Calculated properties

formula	space group	case	functional	remark	result
Σ13 (111) twist grain boundary in fcc Rh	-	-	LAK + Landauer transport	the same calculation in r2SCAN missed its lab check	specific resistance (resistance × area) 0.289 fΩ m²; mean reflection coefficient for electrons 39.2 %; G/A (Landauer) 1.357 ×10¹⁵ S/m²
clean (10-10)-oriented GaN surface	-	C atom (bonded to 3 H and C) of intact adsorbed EtOH, surface coverage 1.01 nm⁻²	r2SCAN on r2SCAN+rVV10 geometries	at best metastable, as a reacted form is lower	C Bader charge (ground state) 0.04 e; final-state Bader charge of C, including the core-hole charge -1.11 e; screening electrons gained by the adsorbate with the core hole (Bader count, which overstates charge transfer) 0.13
Nb3B3C	Cmcm	r2SCAN structure, axes c < a < b	DFT-PBEsol	-	specific Sharvin conductance, (001) plane 0.517 ×10¹⁵ S/m²; specific Sharvin conductance, (100) plane 0.543 ×10¹⁵ S/m²; specific Sharvin conductance, (010) plane 0.223 ×10¹⁵ S/m²; specific Sharvin conductance, (110) plane 0.541 ×10¹⁵ S/m²; specific Sharvin conductance, (101) plane 0.514 ×10¹⁵ S/m²; specific Sharvin conductance, (011) plane 0.515 ×10¹⁵ S/m²
C14 SrMg2	P63/mmc	r2SCAN-relaxed structure	r2SCAN with spin–orbit coupling + Boltzmann transport with a constant mean free path	the same calculation in r2SCAN missed its lab check	low-field ordinary Hall constant at 295 K for a field applied along the a direction (positive if hole-like) 10.4 ×10⁻¹⁰ m³/C; ordinary Hall coefficient R0 in the low-field limit (T = 295 K, H ∥ c, negative for electrons) 2.45 ×10⁻¹⁰ m³/C; ordinary Hall coefficient R0 in the weak-field limit at 295 K, averaged over directions (negative for electron-like carriers) 7.74 ×10⁻¹⁰ m³/C